* MgNa$_2$Te$_2$ (Ibam, #72): DFT (r2SCAN) modulus of elasticity in shear 9 GPa, Young's modulus of elasticity 25 GPa